Calculated properties

Task: estimate the PBEsol result for Pt7In3 (space group C2/m) (+1.6% uniaxial strain along [010]).
Answer: calculated Eg 0.00 eV

Q: What does MS1 give for rhombohedral NaLi2CrF6 (sodium lithium chromium fluoride) (space group #148)?
A: The calculated Eg is 4.01 eV.

Q: What does r²SCAN give for gamma′-tetracobalt nitride (external pressure of 12 GPa)?
A: The calculated Eg is 0.00 eV.

Task: estimate the B1WC result for tetragonal Cs2NaSbO4 (space group #82).
Answer: calculated Eg 4.35 eV

Q: What does r²SCAN give for V2TaNbO8 (space group Pnc2) (at 12 GPa)?
A: The calculated Eg is 0.00 eV.

Q: What does BEEF-vdW give for monoclinic Sn4Si9C (space group #8) (-1.6% [001] uniaxial strain)?
A: The calculated Eg is 0.00 eV.

Task: estimate the GW (G0W0 from PBE) result for Mg2SiTe4 (space group I-42m).
Answer: calculated Eg 2.71 eV

Task: estimate the HSE06 result for tetragonal LaPdSb2 (lanthanum palladium antimonide) (space group #129).
Answer: calculated Eg 0.00 eV